Calculated properties

- Ti2NaO3 in No. 164, uniaxial [11-20] strain of -2.4%: GGA-PBE density of states within about 0.2 eV of the Fermi level 0.337 states/eV per atom, energy relative to the unstrained cell 4.419 meV/atom, uniaxial stress, positive in tension -5.494 GPa
- LaNiLi in P-62m, -2.4% uniaxial strain along [0001]: GGA-PBE computed band gap 0.00 eV
- CaH2O2 in P-3m1: PBE+D3(BJ) lowest optical phonon at the zone centre (negative if imaginary) 249.8 cm⁻¹, mean electronic relative permittivity 2.734, long-wavelength refractive index (mean over directions) 1.654 [observed: refractive index 1.574 (at 589 nm)]
- ordered Mg0.5Zn0.5O in No. 156: MACE-MPA-0+D3(BJ) (machine-learned potential) lowest optical phonon at the zone centre (negative if imaginary) 127.4 cm⁻¹